Simulation summary

Within r2SCAN+rVV10//rev-vdW-DF2, CH3OH adsorbed on Ru(10-15) precovered with 1.2 chd per nm² (1.69 nm² cell, chd: 1,3-cyclohexadiene) (remark: the same calculation in rev-vdW-DF2 missed its lab check on clean surfaces; the clean surface's cell may differ in width) is found to have a change in adsorption energy from the clean surface (positive if weaker) of 0.25 eV.